Simulation summary

AuFePd2 (P4/mmm, #123), ++− spin pattern by DFT (PBEsol) → total magnetic moment per atom 0.29 μB per atom
Ca2LiO6Ru (I4/m, #87), uniaxially strained by +1.6% along [110], zero transverse strain by r²SCAN+D3(BJ)-ATM → total magnetic moment per atom 0.10 μB per atom